{"formula": "monoclinic SnPt₂STe₄Se", "sg": "Cm", "xc": "HSE06+D3(BJ)", "remark": "doubtful: it includes the strain energy of another functional's geometry", "mixing enthalpy with respect to Cm SnPt₂SSe₅ and Cm SnPt₂STe₅ [meV/atom]": 0.943}